| formula | case | theory | remark | net spin polarization N↑ − N↓ in charge state -2 [μB] | O–Ga bond length, the shortest bond of the O atom, in charge state -2 [angstrom] | IAO charge on the oxygen atom (q = -2) [e] |
|---|---|---|---|---|---|---|
| O interstitial near the amorphous SiO2/amorphous InGaZnO4 interface | in the amorphous InGaZnO4 layer, 6.2 Å away from interface 2, +2 state bound to 1 In + 1 O + 1 Zn, -2 state to 2 Ga + 1 In + 1 Zn | DFT-HSE06 | one site in one model; its depth differs with its charge | 0.00 | 1.91 | -0.88 |